crystal & space group & system & method & remark & result & measured \\
\hline
ZrO2 & Pnma & - & r2SCAN & doubtful: it includes the strain energy of another functional's geometry & ΔHf -3.58 eV/atom & ZrO2 (α, monoclinic, P21/c): formation enthalpy -263.04 kcal/mol (single crystal, 298.15 K) \\
BaPbHfZrO6 & Pmmm & uniaxially strained by +2% along [010] & r2SCAN & - & E_strained − E_unstrained 4.122 meV/atom; stress along the uniaxial loading direction (positive for tension) 4.560 GPa & - \\
CaHfRu4Ge4 & C2/m & - & PBE & - & minimum distance from Hf to its nearest neighbors 3.152 angstrom; first-shell Hf bond distance (max.) 3.591 angstrom & - \\
MgPb3ZnTe5 & Cm & - & optB86b-vdW & doubtful: it includes the strain energy of another functional's geometry & ΔHf -0.41 eV/atom & - \\